DFT results

the (110) WNb3 surface in Cmme was studied in DFT-r2SCAN, where its surface energy equals 2.8 J/m^2.

In experiments on TiNiGe (NiTiSi type, Pnma), the density is 7.11 g/cm³ (293 K, X-ray density, X-ray diffraction). Within DFT-r2SCAN, half-Heusler TiNiGe in F-43m is found to have a density ρ of 6.71 g/cm3, a formation energy with respect to competing phases of -140 meV atom⁻¹ and a crystal binding energy relative to isolated atoms of 5.15 eV per atom.

PtRhSi in F-43m was studied in DFT-r2SCAN, where its atomic volume equals 15 Å3/atom.

HfScTe3 in R-3 was studied in DFT-r2SCAN, where its B0 equals 44 GPa.

Pb3SrO in P4/nmm was studied in DFT-r2SCAN, where its atomic volume equals 26 Å3/atom.

Ni3K6Sb2P4 in Cmcm was studied in DFT-r2SCAN, where its net magnetic moment μ equals 0.0 Bohr magnetons per atom.

Within r2SCAN+rVV10, InTe in Fm-3m is found to have a modulus of rigidity of 16 GPa and a Young's modulus of 44 GPa.

Ga3AsS3 in R3m was studied in r2SCANh, where its formation energy equals -0.7 eV per atom.